First-principles data

clean Rh(111), surface Rh atom (bonded to 9 Rh, and to Al of the adsorbate; level with the adsorbate-free surface's top heavy atom) beside intact adsorbed AlMeCl2, coverage 1.01 × 10¹⁴ cm⁻² by r2SCAN ΔSCF on r2SCAN+rVV10 geometries (remark: its lab check passed, but had no case like this) → Rh 3d5/2 core-electron binding energy (CEBE) from EF on a scale anchored to one measured line 306.82 eV, Rh 3d5/2 CLS relative to the substrate component -0.40 eV, initial-state component of the Rh 3d5/2 binding energy shift with respect to the substrate line -0.56 eV, screening component of the substrate-referenced rhodium 3d5/2 binding-energy shift 0.16 eV